At the PBEsol level, hexagonal Fe2GaC in P63/mmc, No. 194 (remark: not the ground state) shows a transverse elastic wave velocity in the polycrystal of 2.919 km/s and a ΘD (elastic) of 449.4 K.
At the MACE-MPA-0 (machine-learned potential) level, Co2Cu2Ni in P-1 (P-1 order with 61% unlike pairs) shows a transverse elastic wave velocity in the polycrystal of 2.999 km/s and a ΘD (elastic) of 444.0 K.
At the PBEsol level, UCuGa in P-62m shows a transverse elastic wave velocity in the polycrystal of 1.848 km/s and a ΘD (elastic) of 239.7 K.
According to PET-OMAD-S+D3(BJ) (machine-learned potential), orthorhombic Be3ZnTe3S in Ima2, No. 46 has a transverse elastic wave velocity in the polycrystal of 2.701 km/s and a ΘD (elastic) of 326.1 K.
At the PBEsol level, TaNb2MoCo8 in P3m1 shows a transverse elastic wave velocity in the polycrystal of 3.218 km/s and a ΘD (elastic) of 467.1 K.
According to PBEsol, monoclinic ScBiSe3 in P21/m, No. 11 has a transverse elastic wave velocity in the polycrystal of 1.533 km/s and a ΘD (elastic) of 169.4 K.
At the r²SCAN level, tetragonal Ti2Ir2Co2MgGa in P-4m2, No. 115 shows a transverse elastic wave velocity in the polycrystal of 2.814 km/s and a ΘD (elastic) of 390.9 K.
At the PET-OMat-S (machine-learned potential) level, triclinic Ag3AuSb4Te4 in P-1, No. 2 (P-1 configuration, 50% heteroatomic pairs) shows a transverse elastic wave velocity in the polycrystal of 1.358 km/s and a ΘD (elastic) of 146.4 K.